DFT results

r²SCAN+D3(BJ) run on trigonal Cs2RbCl3 [No. 164] (remark: doubtful: it includes the strain energy of another functional's geometry) finished: ΔE_mix vs. Pm-3m CsCl and Pm-3m RbCl = 9.756 meV/atom